Simulation summary

a bilayer of HfSSe (S-Hf-Se from the bottom) on HfS2 sliding from AbC AbC to AbC BcA stacking, sites lettered from the bottom, anions in capitals, strained to a common lattice | DFT (LDA) (remark: not checked against measurements) | lattice parameter: 3.591 Å | change in the vacuum-to-vacuum electric potential difference, top minus bottom: -7.0 mV | out-of-plane 2D switchable polarisation (magnitude of ΔP_z/2): 0.031 pC/m | sliding barrier relative to AbC AbC stacking: 36.77 meV per unit cell | sliding energy barrier per unit area, starting from AbC AbC stacking: 3.293 meV/Å² | interlayer sliding barrier out of the AbC BcA stacking: 0.86 meV per unit cell
gas-phase ligand exchange between SnCl₄ and Ga(CH₃)₃ to form Sn(CH₃)Cl₃ and Ga(CH₃)₂Cl | r2SCAN-D4//ωB97X-D3(BJ) (remark: not checked against measurements) | Δ‡H at 298 K (singlet PES, referenced to separated reactants): 8.3 kJ mol⁻¹
4H-SiC, Va_C-Mg_Si, in its lowest form at each charge | hybrid DFT (HSE06) (remark: not checked against measurements) | lowest of the three principal elastic dipole components, charge -1, Fermi level pinned to the VBM (positive = lattice dilation): -1.5 eV | intermediate principal double-force moment of the defect (elastic dipole, positive = expansive), charge -1, Fermi level at the top of the valence band: 3.0 eV | largest principal elastic dipole component, q = -1, Fermi level referenced to and set at the VBM (positive sign for lattice dilation): 17.2 eV
thermal ALD of CoSi2 on Si-terminated CoSi2(111) from Co(iPr-amd)2, then Si2Cl6, then H2, doses: 10 Pa for 2 s then 100 Pa for 10 s then 100 Pa for 10 s, with 5 s purges, iPr-amd: N,N'-diisopropylacetamidinate | a mean-field microkinetic model on rev-vdW-DF2 (worse than guessing on published processes) (remark: this model missed its lab check; growth from the precursor alone may be false; the precursor already loosens a ligand as it lands; the model has no sink for the precursor's carbon, so any that stays limits growth; saturation is unsure, as dense layers rebuild the surface; self-limited growth, off the film's composition, with solid C favoured; not yet steady; growth that counts as self-limited may still rise with the dose) | net Co growth per cycle at 300 °C: 4.3 atoms/nm²
NbB₂ in P6/mmm, No. 191, V_B–H complex | PBEsol on rescaled r2SCAN geometries (remark: not checked against measurements; the real crystal is probably full of vacancies, unlike this ideal one) | log10 of the vacancy concentration per host atom required to trap 50% of the H at 100 °C: -21.6 | log10 of the vacancy concentration per host atom required to trap 50% of the H at 400 °C: -12.3 | log10 of the vacancy concentration per host atom required to trap 50% of the H at 800 °C: -8.0
bilayer of α-In2Se3-type In2Te3 (fourfold side down) in AbBcA AcCbA stacking, sites lettered from the bottom, anions in capitals | rev-vdW-DF2 (remark: not checked against measurements; rough, as the gap is nearly or fully closed; a layer's own planes slip at some shifts, so it may keep its form only by symmetry) | electrostatic potential offset between vacuum plateaus (top minus bottom): -1356.6 mV
Ta₄N₅ in I4/m, No. 87, fluorine hopping between interstitial positions, on the way F takes a site of N and pushes that atom out, in the fastest direction, along [001], under 1 bar each of HF and H2, as if the solution stayed dilute and no compound formed | r2SCAN+rVV10 + harmonic transition-state theory on rescaled r2SCAN geometries and vibrations (remark: not checked against measurements; one hop wasn't confirmed by a DFT saddle, so a barrier may be higher) | log10 P (permeability in atoms/m/s, T = 100 °C): -59.7 | log10 P (permeability in atoms/m/s, T = 400 °C): -25.1 | log10 P (permeability in atoms/m/s, T = 800 °C): -8.9
amorphous In-Ga-Zn oxide (In:Ga:Zn = 2:1:2), Zn atom (bonded to 4 O at 1.91 to 2.01 Å), defect-free, quenched sample 7 | r2SCAN with semicore states (remark: such values missed their lab check; a learned potential made the glass) | ⁶⁷Zn C_Q: -12.3 MHz